First-principles data

With r2SCAN, we obtain for Sr2Zn2Ga3 (C2/m) a volume of 24.3 Å³ per atom.
Calculations on Sr2Mg3In4Al (P-4m2) with r2SCAN yield a colour parameter L* of 80, a redness (a*) of -4, a colour coordinate b* of -6 and a C* (CIELAB color) of 7.